tetragonal Fe$_{2}$Ni$_{3}$ (No. 139), neutral vacancy on the iron sublattice | r2SCAN meta-GGA | change in total supercell magnetisation on introducing a vacancy: -2.1 μB
pyrite-type ZnSe$_{2}$ (No. 205), neutral vacancy on the zinc sublattice | r²SCAN+rVV10 | change in total supercell magnetisation on introducing a vacancy: 0.00 μB
AgInW2O8 (P2/c), neutral O vacancy | r2SCAN meta-GGA | change in total supercell magnetisation on introducing a vacancy: 0.00 μB
rhombohedral La$_{6}$MoO$_{12}$ (No. 148), neutral vacancy on the oxygen sublattice | r2SCAN meta-GGA | change in total supercell magnetisation on introducing a vacancy: 2 μB
monoclinic KAuI$_{4}$ (No. 14), neutral vacancy on the iodine sublattice | r²SCAN+rVV10 | change in total supercell magnetisation on introducing a vacancy: 1 μB
hexagonal Ta$_{3}$SiC$_{2}$ (No. 194), neutral vacancy on the carbon sublattice | r2SCAN meta-GGA | change in total supercell magnetisation on introducing a vacancy: 0.00 μB
zircon-type ScVO$_{4}$, neutral vacancy on the oxygen sublattice | r2SCAN meta-GGA | change in total supercell magnetisation on introducing a vacancy: 0.00 μB
orthorhombic ThPtAl$_{4}$ (No. 63), neutral vacancy on the aluminum sublattice | r2SCAN meta-GGA | change in total supercell magnetisation on introducing a vacancy: 0.00 μB
hexagonal Y$_{3}$In (No. 194), neutral vacancy on the yttrium sublattice | DFT (PBEsol) | change in total supercell magnetisation on introducing a vacancy: 0.00 μB
orthorhombic TmRuSi (No. 62), neutral vacancy on the thulium sublattice | r2SCAN meta-GGA (remark: 4f moments left out) | change in total supercell magnetisation on introducing a vacancy: 0.00 μB
L12 ScRh$_{3}$, neutral vacancy on the rhodium sublattice | r2SCAN meta-GGA | change in total supercell magnetisation on introducing a vacancy: 0.00 μB
orthorhombic Sr$_{3}$Pt$_{2}$Zn (No. 62), neutral vacancy on the platinum sublattice | r2SCAN meta-GGA | change in total supercell magnetisation on introducing a vacancy: 0.00 μB
monoclinic Ti$_{5}$MoN$_{6}$ (No. 12), neutral vacancy on the nitrogen sublattice | r2SCAN meta-GGA | change in total supercell magnetisation on introducing a vacancy: 0.00 μB
triclinic Na$_{4}$Ge$_{2}$Te$_{5}$ (No. 2), neutral vacancy on the tellurium sublattice | r²SCAN+rVV10 | change in total supercell magnetisation on introducing a vacancy: 0.00 μB
tetragonal CuBe$_{2}$GaTe$_{4}$ (No. 121), neutral vacancy on the copper sublattice | r2SCAN meta-GGA | change in total supercell magnetisation on introducing a vacancy: 0.00 μB
orthorhombic ScInTe$_{3}$ (No. 36), neutral vacancy on the tellurium sublattice | r²SCAN+rVV10 | change in total supercell magnetisation on introducing a vacancy: 0.00 μB
BiK2RbSe3 (P213, #198), neutral selenium monovacancy (V(Se)) | r²SCAN+rVV10 | change in total supercell magnetisation on introducing a vacancy: 0.00 μB
VSbO5 (C2/c), neutral V vacancy | r²SCAN+U | change in total supercell magnetisation on introducing a vacancy: 1 μB
monoclinic Ca$_{2}$Ti$_{3}$O$_{8}$ (No. 12), neutral vacancy on the titanium sublattice | r2SCAN meta-GGA | change in total supercell magnetisation on introducing a vacancy: 0.00 μB
orthorhombic CsGaP (No. 71), neutral vacancy on the gallium sublattice | r2SCAN meta-GGA | change in total supercell magnetisation on introducing a vacancy: 0.00 μB
hexagonal Y$_{4}$SeS$_{3}$ (No. 194), neutral vacancy on the yttrium sublattice | r2SCAN meta-GGA | change in total supercell magnetisation on introducing a vacancy: 0.00 μB
tetragonal Al$_{2}$TeSe$_{4}$ (No. 87), neutral vacancy on the selenium sublattice | r²SCAN+rVV10 | change in total supercell magnetisation on introducing a vacancy: 0.00 μB
tetragonal Nd$_{4}$NiGa$_{18}$ (No. 139), neutral vacancy on the nickel sublattice | r2SCAN meta-GGA (remark: 4f moments left out) | change in total supercell magnetisation on introducing a vacancy: 0.00 μB
orthorhombic CoAl$_{4}$ (No. 65), neutral vacancy on the cobalt sublattice | r2SCAN meta-GGA | change in total supercell magnetisation on introducing a vacancy: 0.00 μB
tetragonal Hf$_{5}$RhSb$_{2}$ (No. 140), neutral vacancy on the hafnium sublattice | r2SCAN meta-GGA | change in total supercell magnetisation on introducing a vacancy: 1.1 μB
rhombohedral CuAu$_{4}$ (No. 166), neutral vacancy on the copper sublattice | r2SCAN meta-GGA | change in total supercell magnetisation on introducing a vacancy: 0.00 μB
rhombohedral ScAl(BO$_{3}$)$_{2}$ (No. 148), neutral vacancy on the oxygen sublattice | HSE06 hybrid DFT | change in total supercell magnetisation on introducing a vacancy: 0.00 μB
m-LaVO$_{4}$, neutral vacancy on the oxygen sublattice | r2SCAN meta-GGA | change in total supercell magnetisation on introducing a vacancy: 0.00 μB
Zr2NbC3 (P-3m1), neutral C vacancy | r2SCAN meta-GGA | change in total supercell magnetisation on introducing a vacancy: 0.00 μB
HgCdTeS (R3m), neutral S vacancy | r²SCAN+rVV10 | change in total supercell magnetisation on introducing a vacancy: 0.00 μB
pyrochlore Dy$_{2}$Sn$_{2}$O$_{7}$, neutral vacancy on the oxygen sublattice | r2SCAN meta-GGA (remark: 4f moments left out) | change in total supercell magnetisation on introducing a vacancy: 0.00 μB
Hf3MnFe8 (R3m), neutral Fe vacancy | r2SCAN meta-GGA | change in total supercell magnetisation on introducing a vacancy: -1.55 μB